Compound	Symmetry	System	Theory	Remark	Result
alpha-cristobalite SiO2 (101) surface carrying 4.9 × 10¹⁴ single silanols/cm²	-	band of the bend of OH bonded to Hf and Si (one mode per cell) at the reacting site after the step O-H* + HfBr4 → O-HfBr3* + HBr, lateral cell size 1.6 nm²	rev-vdW-DF2	such values missed their lab check in r2SCAN+rVV10; the product may have lower forms	harmonic wavenumber 1129 cm-1
reaction Mo(N(CH3)2)4* → Mo(CH3NCH2)(N(CH3)2)3* + H* on Mo(110) precovered with 3.4 N(CH3)2 per nm²	-	simulation cell of 1.75 nm² in the surface plane	rev-vdW-DF2	this method missed its lab check on clean surfaces' barriers; the barrier may be too low, as DFT didn't follow the whole path	activation barrier from the adsorbed reactant 0.22 eV; energy of the transition state relative to the gas-phase reactant -0.64 eV; energy of the transition state less that on the clean surface, both relative to the gas 2.97 eV
a-InGaZnO4 cooled at a rate of 3 × 10¹² K/s	-	O atom (bonded to 1 In, 1 Ga and 1 Zn; 3.72 Å from the defect) at an O vacancy holding two H (charge +2; as one H on metal and a hydroxyl; the missing O was bonded to 1 In, 1 Ga and 2 Zn; nearest metals Ga at 1.9 Å, Zn at 2.1 Å, Zn at 2.5 Å, In at 2.6 Å and Ga at 3.5 Å)	LAK on r2SCAN geometries	such values missed their lab check; a learned potential made the glass; includes a lasting rearrangement of the glass	quadrupole coupling C_Q of ¹⁷O 4.05 MHz
beta-silicon nitride	P6_3/m	P_Si–H_i complex, charge +1, spin 1/2, about C1 symmetry, nucleus: N with 1 P at 1.66 Å and 2 Si at 1.79 Å, 2.47 Å from the atom with the most spin	PBEsol on HSE06 geometries	this charge is never the stable one	isotropic ¹⁴N hyperfine coupling a 3.29 MHz; axial ¹⁴N hyperfine coupling b (A∥ = a + 2b) 2.14 MHz; quadrupole coupling eQVzz/h of ¹⁴N -2.95 MHz; net spin on the atom (in its Voronoi cell) 0.036 electrons